With r2SCAN, we obtain for neutral arsenic on the indium site (site 1 of 3) in monoclinic ordered InAs₀.₆Sb₀.₄ (C2/m, No. 12) (30-atom cell) an average displacement of first-nearest-neighbor atoms away from the defect site of -0.072 Å and a max. displacement of host atoms of 0.287 Å.
Calculations on a (100) film of intermetallic Ca₂Cu₂Ga (about 8 Å thick, with Mg for the outermost Ca) with r2SCAN yield an electronic density of states near the Fermi level (within about 0.2 eV) of 0.425 states/eV per atom.
With PBEsol+DMFT, we obtain for the (10-10) surface of hexagonal titanium cobalt sulfide Ti₆CoS₂ (P-62m, No. 189) (11.6 Å film) a calculated energy band gap of 0.00 eV.
Calculations on orthorhombic strontium magnesium phosphide Sr₂MgP₂ (Cmc2₁, No. 36) with LDA yield a hole conductivity effective mass (directional harmonic mean) of 0.511 m0.